Relaxed structures from a DFT study of interstitial Cu near the interface of amorphous HfO2 on amorphous In3GaZn2O8

They can include metastable forms and reference structures, such as a clean host or a free molecule. Learned potentials proposed many of the starting structures, and made any amorphous part.

A periodic cell (CuGa10Hf40In30O160Zn20, charge +3), relaxed in HSE06:
261
Lattice="11 0 0 0 11 0 0 0 26.6804" pbc="T T T"
O 5.961 8.267 0.108
In 1.622 9.318 0.191
O 4.646 5.994 0.436
O 5.117 0.013 0.502
Ga 0.809 4.197 0.723
O 3.337 8.316 0.674
In 9.431 1.964 0.78
Cu 6.415 6.59 0.77
O 10.466 5.563 0.918
Zn 5.225 1.914 1.149
O 10.965 8.01 1.181
O 6.856 4.934 1.272
O 8.106 7.094 1.337
O 7.616 9.775 1.559
In 9.776 9.774 1.61
O 0.801 10.351 1.834
In 1.983 1.069 1.894
O 1.874 5.284 1.882
In 4.659 9.57 1.915
O 0.808 2.774 1.971
In 3.536 6.625 2.122
In 8.739 5.277 2.296
Ga 0.55 6.612 2.342
O 3.669 2.22 2.431
O 9.302 0.634 2.477
O 9.206 3.288 2.47
Zn 7.282 0.444 2.589
Zn 7.177 8.261 2.647
O 6.484 2.267 2.659
Zn 5.979 4.115 2.86
O 5.233 7.747 2.914
O 3.111 10.54 2.956
Zn 2.9 3.86 3.174
O 1.933 7.527 3.17
O 4.439 5.103 3.428
O 10.219 6.18 3.579
O 5.754 10.596 3.563
In 1.507 9.436 3.721
O 10.283 9.288 3.825
Zn 4.287 0.922 3.878
In 10.98 3.253 3.885
O 7.379 5.229 3.977
Zn 7.959 2.591 4.056
O 0.713 1.239 4.307
In 9.915 0.227 4.59
O 7.448 8.144 4.561
O 1.742 4.045 4.692
In 5.545 6.513 4.681
In 9.465 7.628 4.799
O 7.938 0.676 4.911
O 9.44 3.423 5.225
In 6.607 9.888 5.369
O 3.515 1.289 5.557
O 3.676 6.872 5.659
O 6.884 3.121 5.812
Ga 7.903 4.689 5.778
O 1.825 9.339 5.758
In 2.529 5.187 6.231
In 1.551 1.107 6.277
O 6.463 5.857 6.354
O 4.735 9.61 6.351
Ga 3.281 8.437 6.532
O 10.647 0.059 6.564
O 9.895 8.066 6.69
Ga 4.24 0.306 6.968
In 7.586 1.424 6.966
Zn 5.391 3.413 7.016
O 9.022 5.334 7.123
Zn 0.391 9.23 7.091
O 7.45 10.322 7.193
O 5.544 1.458 7.477
O 3.863 4.355 7.523
O 0.972 5.465 7.491
In 10.553 3.943 7.747
O 2.7 0.229 7.93
O 0.87 2.276 7.905
O 9.08 2.334 8.018
Ga 9.148 6.98 7.951
Zn 6.242 6.084 8.208
O 2.719 8.102 8.244
In 10.26 0.577 8.59
O 6.325 4.117 8.797
O 7.552 7.484 8.757
O 0.464 9.798 8.948
Zn 1.445 6.687 9.004
In 7.033 9.592 9.091
O 10.402 6.979 9.3
Zn 2.109 1.924 9.39
Zn 5.418 1.261 9.502
In 4.291 4.461 9.622
In 2.594 9.757 9.584
O 5.026 10.334 9.571
O 7.308 1.287 9.698
O 9.011 10.041 9.737
In 7.974 3.359 9.79
O 9.964 4.242 9.788
O 3.985 2.44 9.883
O 5.234 6.424 9.874
O 2.631 5.65 10.266
Ga 10.482 8.79 10.294
O 10.402 1.212 10.524
O 1.302 8.026 10.746
O 2.312 0.448 10.764
Ga 9.777 5.906 10.811
In 6.98 7.031 11.04
O 1.633 2.96 11.186
O 7.989 5.257 11.195
In 3.739 7.167 11.193
O 6.648 9.046 11.164
In 8.496 0.578 11.251
O 9.159 7.66 11.335
In 10.593 3.025 11.607
O 3.556 9.143 11.552
Ga 5.165 10.09 11.563
Zn 0.736 0.379 11.843
O 8.501 2.693 11.789
In 3.561 1.898 11.936
O 4.049 4.069 12.084
In 2.021 4.77 12.122
O 10.78 9.691 12.108
O 5.431 0.862 12.193
O 10.859 5.21 12.174
O 5.39 6.752 12.581
In 1.303 8.333 12.82
Zn 8.052 4.201 12.929
O 8.035 10.685 13.013
In 9.101 8.795 13.098
O 10.85 1.521 13.168
O 2.598 6.599 13.182
Ga 4.977 5.082 13.272
O 2.657 1.012 13.604
O 5.205 9.845 13.673
O 6.391 4.083 13.8
O 10.685 7.487 13.87
O 1.251 3.947 13.967
Zn 5.869 8.042 14.043
O 7.725 7.72 14.103
Hf 6.381 0.39 14.216
O 9.205 4.596 14.425
Hf 10.976 5.583 14.381
Zn 3.391 10.359 14.375
Zn 9.818 0.753 14.704
Hf 1.219 2.042 14.694
O 2.23 8.768 14.695
O 4.335 5.294 15.011
O 5.236 1.918 15.091
Hf 3.169 6.985 15.341
O 8.115 0.4 15.381
O 0.544 10.992 15.406
Zn 8.29 6.719 15.586
O 10.464 2.448 15.677
O 4.895 7.995 15.733
Hf 5.853 3.889 15.767
O 1.5 5.942 15.828
O 2.498 2.372 16.247
O 5.88 10.742 16.194
O 10.012 5.942 16.264
O 7.513 2.782 16.364
Hf 9.26 3.863 16.433
O 6.992 5.419 16.406
O 3.174 10.674 16.362
Hf 1.365 9.745 16.669
Hf 4.37 1.215 16.82
O 7.657 7.923 17.096
Hf 7.847 0.897 17.297
O 2.535 7.813 17.316
O 10.838 8.267 17.347
Hf 5.86 8.947 17.288
O 4.7 3.415 17.364
O 0.162 4.118 17.605
Hf 0.621 6.372 17.637
O 9.564 10.668 17.659
Hf 2.027 3.29 17.93
O 8.667 4.636 18.231
O 5.976 1.276 18.284
O 9.254 2.046 18.284
Hf 9.096 8.802 18.334
Hf 7.099 5.996 18.374
O 5.314 7.304 18.414
O 7.295 10.061 18.509
O 1.39 10.614 18.51
O 3.398 1.864 18.682
O 2.199 5.185 18.719
O 4.641 9.781 18.782
O 0.902 2.094 19.091
Hf 3.515 8.061 19.183
Hf 10.522 0.52 19.273
Hf 5.234 2.965 19.398
Hf 10.085 3.654 19.43
O 6.12 4.721 19.451
O 10.697 5.868 19.533
O 8.358 7.18 19.506
O 1.483 7.714 19.785
O 10.157 9.409 19.94
Hf 2.612 0.565 20.067
Hf 6.232 10.974 20.139
O 6.807 2.205 20.488
Hf 1.539 5.771 20.63
O 3.685 6.625 20.604
O 9.911 1.933 20.722
O 4.561 1.043 20.756
O 8.753 4.473 20.751
O 2.965 9.594 20.782
O 0.755 0.12 21.013
O 0.545 3.986 21.021
O 4.316 3.704 21.101
Hf 9.319 6.346 21.144
O 7.968 10.82 21.064
Hf 0.725 9.04 21.239
O 2.337 1.93 21.625
O 5.828 9.591 21.698
Hf 7.445 3.443 21.882
O 0.139 6.956 21.931
Hf 0.396 2.133 22.041
Hf 4.431 5.523 22.12
O 8.014 7.606 22.1
O 6.431 5.186 22.377
O 2.325 5.667 22.527
Hf 7.914 9.557 22.539
Hf 4.112 2.193 22.607
Hf 4.017 9.244 22.622
O 10.096 9.36 22.749
O 1.993 8.586 22.89
O 8.905 5.415 23.06
O 3.992 0.155 23.177
O 6.159 2.339 23.206
O 8.795 2.689 23.228
O 4.758 7.354 23.268
O 4.052 4.098 23.566
O 0.586 0.688 23.715
O 0.383 3.245 23.795
Hf 7.269 6.565 23.758
Hf 1.391 6.878 23.791
O 8.517 10.898 24.108
O 7.123 8.575 24.361
Hf 9.705 4.223 24.491
Hf 10.415 10.245 24.541
Hf 7.511 1.64 24.574
O 3.185 2.005 24.587
O 3.85 9.281 24.842
O 6.093 0.153 24.855
O 10.943 5.95 24.89
O 5.761 5.761 24.996
O 2.859 6.297 25.147
O 0.531 8.523 25.239
Hf 4.108 0.253 25.252
Hf 1.125 1.931 25.271
O 8.406 6.119 25.435
Hf 3.834 4.293 25.483
Hf 4.497 7.447 25.463
O 8.175 3.327 25.574
O 10.737 0.596 26.148
Zn 6.702 4.364 26.1
O 9.196 9.164 26.132
Hf 7.206 9.887 26.092
O 10.644 3.207 26.228
Hf 9.94 7.133 26.238
O 5.204 3.066 26.275
O 2.146 3.606 26.264
O 2.362 0.375 26.468
O 7.873 0.878 26.536

A periodic cell (CuGa10Hf40In30O160Zn20, charge +2, net moment 1 μB), relaxed in HSE06:
261
Lattice="11 0 0 0 11 0 0 0 26.6804" pbc="T T T"
O 7.913 1.222 0.002
In 1.641 9.34 0.235
O 4.607 5.721 0.3
Zn 7.059 3.018 0.409
O 4.888 0.034 0.591
O 3.388 8.278 0.646
Ga 0.847 4.104 0.712
O 10.557 5.452 0.937
In 9.756 1.764 0.974
O 0.276 7.894 1.145
Zn 4.731 1.832 1.246
O 7.163 4.792 1.361
O 7.512 9.728 1.373
O 8.752 7.315 1.615
Zn 6.922 7.837 1.678
In 9.652 9.403 1.763
O 0.585 2.68 1.94
O 1.997 5.113 1.895
O 0.707 10.275 1.931
In 3.676 6.531 1.986
In 4.607 9.565 1.991
Zn 7.179 0.401 2.266
Ga 0.717 6.475 2.347
In 1.721 1.019 2.43
O 6.439 2.297 2.395
In 8.906 5.279 2.359
O 9.227 0.406 2.498
O 3.467 2.176 2.651
Zn 5.936 4.149 2.69
O 9.17 3.21 2.813
O 5.3 7.703 2.753
O 3.028 10.428 3.111
O 2.123 7.371 3.17
Zn 2.973 3.936 3.317
O 4.578 5.124 3.468
O 5.736 10.71 3.515
O 10.512 5.968 3.653
In 1.455 9.174 3.755
O 10.221 9.093 3.879
Zn 4.22 0.815 4.005
Zn 7.779 2.431 3.97
In 10.944 3.48 4.057
O 7.854 5.633 4.217
O 0.623 1.32 4.32
In 9.889 0.113 4.547
In 5.673 6.656 4.715
In 9.184 7.38 4.667
O 1.797 4.072 4.785
O 7.224 8.14 4.752
O 7.956 0.691 4.939
In 6.587 9.957 5.334
O 3.42 1.344 5.6
O 6.992 3.112 5.643
O 9.73 3.686 5.674
O 3.76 6.949 5.686
O 1.768 9.276 5.785
Ga 8.022 4.671 5.864
In 1.485 1.092 6.318
In 2.558 5.296 6.286
O 4.685 9.736 6.313
O 6.282 5.555 6.351
O 10.606 0.028 6.524
O 9.822 7.919 6.543
Ga 3.296 8.5 6.563
Zn 5.461 3.597 6.905
Ga 4.22 0.406 7.007
In 7.574 1.448 6.967
Zn 0.24 9.149 7.013
O 7.398 10.374 7.2
O 5.532 1.589 7.425
O 3.81 4.298 7.525
O 8.761 5.307 7.461
O 0.959 5.522 7.512
In 10.529 3.971 7.693
O 0.809 2.244 7.944
O 2.677 0.246 7.951
Ga 9.108 7.034 7.955
O 9.045 2.31 8.066
Zn 6.34 6.048 8.197
O 2.789 8.104 8.281
In 10.248 0.575 8.588
O 7.501 7.56 8.739
O 6.31 4.082 8.805
O 0.421 9.764 8.872
Zn 1.437 6.721 9.019
In 6.997 9.656 9.092
O 10.372 7.023 9.295
Zn 2.084 1.933 9.402
Zn 5.41 1.335 9.466
In 4.284 4.465 9.583
In 2.552 9.765 9.574
O 4.995 10.401 9.563
O 7.278 1.277 9.724
O 8.995 10.048 9.742
In 7.994 3.372 9.766
O 10.009 4.235 9.8
O 3.953 2.453 9.896
O 5.256 6.404 9.857
O 2.639 5.669 10.269
Ga 10.457 8.802 10.28
O 10.399 1.198 10.533
O 1.281 8.052 10.722
O 2.29 0.444 10.77
Ga 9.781 5.907 10.791
In 6.989 7.056 11.01
O 1.633 2.965 11.205
O 7.992 5.268 11.168
In 3.778 7.178 11.157
O 6.607 9.065 11.15
In 8.489 0.591 11.256
O 9.141 7.665 11.341
O 3.542 9.142 11.546
Ga 5.136 10.123 11.542
In 10.593 3.031 11.588
O 8.501 2.707 11.779
Zn 0.726 0.383 11.86
In 3.55 1.912 11.94
O 4.04 4.072 12.102
In 2.023 4.787 12.117
O 10.777 9.692 12.108
O 5.413 0.875 12.215
O 10.865 5.236 12.173
O 5.403 6.757 12.57
In 1.313 8.335 12.802
Zn 8.055 4.219 12.911
O 8.027 10.687 13.012
In 9.107 8.8 13.102
O 10.837 1.532 13.171
O 2.604 6.612 13.18
Ga 4.983 5.091 13.265
O 2.643 1.015 13.603
O 5.192 9.848 13.671
O 6.399 4.095 13.797
O 10.694 7.5 13.871
O 1.248 3.958 13.966
Zn 5.867 8.052 14.027
O 7.725 7.744 14.114
Hf 6.374 0.387 14.208
O 9.2 4.615 14.419
Hf 10.976 5.593 14.376
Zn 3.385 10.366 14.37
Zn 9.812 0.761 14.707
Hf 1.21 2.055 14.687
O 2.226 8.775 14.692
O 4.343 5.301 15.008
O 5.239 1.924 15.088
Hf 3.17 6.989 15.33
O 0.537 0 15.407
O 8.11 0.403 15.381
Zn 8.296 6.722 15.577
O 10.456 2.459 15.673
O 4.898 7.996 15.724
Hf 5.855 3.89 15.76
O 1.502 5.946 15.823
O 2.499 2.376 16.233
O 5.875 10.74 16.188
O 10.015 5.947 16.267
O 7.514 2.784 16.364
Hf 9.256 3.874 16.433
O 7.014 5.41 16.401
O 3.171 10.68 16.358
Hf 1.366 9.747 16.659
Hf 4.371 1.218 16.814
O 7.659 7.923 17.088
Hf 7.846 0.9 17.297
O 2.544 7.809 17.308
O 10.847 8.268 17.341
Hf 5.862 8.947 17.279
O 4.696 3.421 17.357
O 0.167 4.117 17.596
Hf 0.635 6.374 17.638
O 9.565 10.666 17.651
Hf 2.033 3.292 17.917
O 8.674 4.626 18.242
O 5.972 1.278 18.274
O 9.259 2.042 18.278
Hf 9.102 8.8 18.322
Hf 7.107 5.993 18.366
O 5.324 7.292 18.403
O 7.296 10.059 18.506
O 1.387 10.613 18.502
O 3.397 1.865 18.671
O 2.211 5.181 18.705
O 4.641 9.766 18.766
O 0.907 2.091 19.077
Hf 3.526 8.041 19.175
Hf 10.526 0.514 19.266
Hf 5.228 2.968 19.399
Hf 10.104 3.643 19.427
O 6.131 4.715 19.437
O 10.713 5.853 19.525
O 8.386 7.164 19.48
O 1.491 7.7 19.761
O 10.15 9.4 19.939
Hf 2.613 0.571 20.06
Hf 6.232 10.969 20.137
O 6.813 2.22 20.466
Hf 1.561 5.759 20.633
O 3.68 6.593 20.593
O 4.564 1.048 20.736
O 9.925 1.927 20.709
O 8.788 4.459 20.78
O 2.958 9.592 20.76
O 0.759 0.112 21.002
O 0.568 3.972 21.011
O 4.329 3.706 21.113
Hf 9.346 6.338 21.125
O 7.978 10.863 21.055
Hf 0.753 9.028 21.221
O 2.345 1.913 21.636
O 5.839 9.584 21.651
Hf 7.444 3.439 21.87
O 0.15 6.956 21.909
Hf 0.396 2.122 22.049
O 8.037 7.606 22.037
Hf 4.43 5.534 22.162
O 6.456 5.197 22.351
O 2.32 5.648 22.532
Hf 8.002 9.559 22.493
Hf 4.121 2.197 22.619
Hf 4.026 9.252 22.598
O 10.104 9.37 22.739
O 1.989 8.576 22.867
O 8.945 5.45 23.108
O 4.082 0.164 23.171
O 6.189 2.295 23.171
O 8.837 2.656 23.19
O 4.715 7.385 23.204
O 4.121 4.095 23.607
O 0.582 0.662 23.702
Hf 7.325 6.571 23.716
O 0.391 3.217 23.796
Hf 1.377 6.87 23.811
O 7.203 8.595 24.239
O 8.525 10.875 24.199
Hf 7.537 1.693 24.548
Hf 9.708 4.175 24.512
O 3.197 1.979 24.571
Hf 10.458 10.202 24.567
O 3.868 9.279 24.785
O 5.746 5.909 24.874
O 10.905 5.922 24.905
O 6.134 0.221 25.013
O 2.829 6.291 25.118
O 0.561 8.491 25.227
Hf 4.093 0.235 25.261
Hf 1.151 1.867 25.271
O 7.975 3.512 25.386
Hf 4.468 7.465 25.463
Hf 3.885 4.273 25.554
O 8.316 6.251 25.581
Hf 7.263 9.791 25.951
O 10.756 0.536 26.147
O 9.264 9.114 26.145
O 10.593 3.142 26.213
O 2.159 3.547 26.247
O 2.301 0.271 26.317
Hf 10.017 7.116 26.324
O 5.161 2.978 26.43
Cu 6.598 5.672 26.499
O 6.02 8.282 26.578

A periodic cell (CuGa10Hf40In30O160Zn20, charge +1), relaxed in HSE06:
261
Lattice="11 0 0 0 11 0 0 0 26.6804" pbc="T T T"
In 1.61 9.327 0.228
O 4.295 5.755 0.277
Cu 6.737 6.871 0.548
O 4.854 0.116 0.551
O 3.348 8.302 0.647
Ga 0.762 4.105 0.733
In 9.586 1.837 0.929
O 10.448 5.493 0.888
Zn 4.871 1.945 1.143
O 0.242 7.876 1.125
O 7.076 5.168 1.323
O 7.493 9.707 1.456
In 9.687 9.441 1.786
O 1.897 5.106 1.912
In 4.586 9.595 1.907
O 0.705 10.291 1.891
O 0.479 2.696 1.953
In 3.609 6.559 2.024
Zn 7.159 0.491 2.17
In 1.688 1.059 2.386
Zn 5.907 4.159 2.433
In 8.84 5.296 2.375
Ga 0.662 6.479 2.353
O 8.811 7.492 2.352
O 9.211 0.448 2.482
O 3.442 2.208 2.511
O 6.301 2.29 2.553
Zn 7.021 8.207 2.621
O 9.059 3.234 2.79
O 5.125 7.782 2.908
O 3.023 10.482 3.062
O 2.049 7.382 3.189
Zn 2.967 3.924 3.289
O 4.58 5.103 3.398
O 5.747 10.696 3.471
O 10.553 5.805 3.665
In 1.499 9.231 3.772
Zn 4.268 0.914 3.863
Zn 7.676 2.46 3.988
In 10.916 3.545 4.022
O 10.328 9.199 3.958
O 0.628 1.356 4.301
O 7.854 5.644 4.284
In 9.881 0.192 4.533
In 9.229 7.403 4.556
In 5.602 6.575 4.73
O 7.18 8.183 4.658
O 1.823 3.994 4.802
O 7.938 0.711 4.96
In 6.553 9.998 5.327
O 3.445 1.317 5.515
O 7.004 3.119 5.72
O 9.74 3.678 5.686
O 3.72 6.895 5.718
O 1.794 9.258 5.812
Ga 8.036 4.676 5.884
In 1.501 1.168 6.269
In 2.537 5.237 6.293
O 4.689 9.7 6.334
O 6.263 5.564 6.381
O 10.625 0.073 6.516
O 9.793 7.906 6.487
Ga 3.297 8.464 6.58
Ga 4.206 0.396 6.937
Zn 5.462 3.583 6.92
Zn 0.202 9.171 6.947
In 7.585 1.436 6.988
O 7.397 10.355 7.195
O 5.524 1.556 7.413
O 3.797 4.25 7.542
O 8.746 5.295 7.498
O 0.954 5.525 7.523
In 10.525 3.972 7.693
O 2.682 0.288 7.922
O 0.828 2.27 7.934
Ga 9.109 7.037 7.923
O 9.054 2.304 8.09
Zn 6.349 6.047 8.214
O 2.837 8.091 8.319
In 10.289 0.579 8.574
O 7.51 7.564 8.738
O 6.306 4.073 8.821
O 0.432 9.748 8.838
Zn 1.443 6.731 9.014
In 6.997 9.654 9.088
O 10.366 7.029 9.275
Zn 5.395 1.309 9.434
Zn 2.111 1.938 9.376
In 2.569 9.784 9.541
In 4.291 4.46 9.59
O 4.977 10.381 9.58
O 7.265 1.256 9.714
O 9.007 10.045 9.731
In 7.998 3.365 9.762
O 10.018 4.234 9.805
O 3.967 2.447 9.903
O 5.268 6.402 9.866
O 2.647 5.668 10.267
Ga 10.467 8.8 10.257
O 10.411 1.195 10.524
O 1.278 8.043 10.712
O 2.294 0.444 10.751
Ga 9.788 5.909 10.778
In 7.001 7.058 11.013
In 3.781 7.189 11.137
O 6.61 9.066 11.15
In 8.498 0.581 11.236
O 1.644 2.964 11.2
O 8 5.268 11.167
O 9.149 7.664 11.335
Ga 5.133 10.119 11.547
In 10.602 3.03 11.577
O 3.531 9.143 11.57
Zn 0.737 0.383 11.85
O 8.505 2.699 11.768
In 3.557 1.912 11.935
O 4.048 4.072 12.1
In 2.03 4.789 12.112
O 10.789 9.694 12.097
O 5.416 0.871 12.221
O 10.872 5.239 12.167
O 5.405 6.762 12.567
In 1.329 8.34 12.788
Zn 8.062 4.214 12.902
O 8.04 10.688 13.001
In 9.122 8.802 13.093
O 10.846 1.533 13.162
O 2.604 6.608 13.179
Ga 4.988 5.096 13.261
O 2.646 1.011 13.591
O 5.205 9.848 13.674
O 6.405 4.096 13.789
O 10.707 7.505 13.864
O 1.255 3.956 13.963
Zn 5.877 8.049 14.024
O 7.737 7.74 14.1
Hf 6.384 0.39 14.201
O 9.212 4.609 14.408
Hf 10.986 5.597 14.365
Zn 3.395 10.368 14.363
Zn 9.823 0.754 14.695
Hf 1.218 2.053 14.682
O 2.238 8.776 14.682
O 4.348 5.3 15.004
O 5.245 1.921 15.082
Hf 3.176 6.992 15.325
O 8.122 0.4 15.37
O 0.549 10.995 15.395
Zn 8.301 6.721 15.569
O 10.464 2.45 15.665
O 4.907 7.997 15.718
Hf 5.861 3.887 15.756
O 1.507 5.948 15.814
O 2.507 2.37 16.228
O 5.893 10.748 16.187
O 7.524 2.782 16.348
O 10.021 5.947 16.254
O 3.184 10.683 16.346
Hf 9.268 3.871 16.423
O 7.012 5.414 16.389
Hf 1.38 9.744 16.652
Hf 4.389 1.214 16.82
O 7.669 7.923 17.078
Hf 7.858 0.897 17.288
O 4.707 3.407 17.349
O 2.551 7.814 17.293
O 10.851 8.268 17.328
Hf 5.87 8.95 17.274
O 0.176 4.115 17.583
Hf 0.638 6.375 17.629
O 9.575 10.666 17.637
Hf 2.043 3.284 17.913
O 8.674 4.625 18.224
O 5.999 1.281 18.279
O 9.265 2.041 18.268
Hf 9.107 8.8 18.315
Hf 7.112 5.996 18.356
O 5.335 7.304 18.396
O 7.31 10.056 18.502
O 1.403 10.61 18.49
O 3.413 1.858 18.671
O 2.224 5.18 18.687
O 4.649 9.781 18.743
O 0.913 2.09 19.061
Hf 3.533 8.053 19.176
Hf 10.544 0.514 19.251
Hf 5.25 2.965 19.411
Hf 10.102 3.641 19.422
O 6.11 4.732 19.41
O 10.707 5.845 19.506
O 8.387 7.166 19.479
O 1.491 7.696 19.734
O 10.161 9.413 19.918
Hf 2.646 0.557 20.067
Hf 6.257 10.97 20.146
O 6.827 2.232 20.494
Hf 1.56 5.751 20.599
O 3.705 6.624 20.595
O 4.588 1.043 20.738
O 9.94 1.917 20.701
O 2.984 9.58 20.734
O 8.772 4.443 20.759
O 0.779 0.106 20.986
O 0.569 3.967 20.993
O 4.333 3.689 21.109
Hf 9.324 6.32 21.134
O 7.989 10.854 21.065
Hf 0.751 9.029 21.199
O 2.363 1.906 21.629
O 5.856 9.568 21.645
Hf 7.478 3.417 21.932
O 0.143 6.95 21.874
Hf 0.417 2.101 22.041
Hf 4.453 5.51 22.148
O 8.037 7.588 22.056
O 6.459 5.155 22.384
O 2.329 5.631 22.471
Hf 7.994 9.543 22.513
Hf 4.139 2.19 22.642
Hf 4.058 9.202 22.606
O 10.112 9.363 22.723
O 2.017 8.569 22.81
O 4.052 0.128 23.139
O 8.915 5.396 23.089
O 6.188 2.299 23.218
O 8.85 2.61 23.235
O 4.825 7.327 23.23
O 4.091 4.1 23.597
O 0.579 0.645 23.678
Hf 1.396 6.871 23.726
O 0.419 3.196 23.782
Hf 7.301 6.58 23.773
O 8.529 10.871 24.18
O 7.235 8.599 24.274
Hf 9.736 4.15 24.478
Hf 7.513 1.655 24.648
O 3.212 1.96 24.587
Hf 10.442 10.217 24.559
O 10.989 5.868 24.827
O 3.852 9.208 24.752
O 6.105 0.169 24.962
O 5.827 5.84 25.021
O 2.817 6.292 24.999
Hf 4.069 0.164 25.231
O 0.559 8.47 25.169
Hf 1.134 1.837 25.277
O 8.048 3.468 25.434
Hf 3.741 4.304 25.547
O 8.451 6.336 25.498
Hf 4.481 7.386 25.506
Hf 7.3 9.836 26.021
O 10.714 0.56 26.12
O 2.254 0.214 26.237
O 10.562 3.138 26.202
Zn 6.663 4.476 26.222
Hf 10.141 7.104 26.18
O 9.287 9.094 26.201
O 2.081 3.504 26.278
O 5.172 3.172 26.386
O 7.889 0.959 26.635
O 5.913 8.437 26.593
